Simulation summary

PET-OMat-S (machine-learned potential) gives La2Ag3Al [Cm] a G<sub>H</sub> of 15.85 GPa, a Young's modulus E in the Hill approximation of 43.36 GPa, a Poisson's ratio (Voigt–Reuss–Hill average) of 0.368, a v<sub>L</sub> (polycrystal) of 3.264 km s⁻¹, an isotropic aggregate V<sub>S</sub> of 1.492 km s⁻¹ and a Debye temperature derived from elastic moduli of 172.6 K.